rutile-type SiO₂, at 8 GPa by non-SCC DFTB (tight binding) (remark: doubtful: it includes the strain energy of another functional's geometry) -> enthalpy relative to the Ibam phase -658.0 meV atom⁻¹
tetragonal ordered CdSe₀.₅Te₀.₅ (P4̄m2, tetragonal) by WC -> enthalpy of formation -0.46 eV atom⁻¹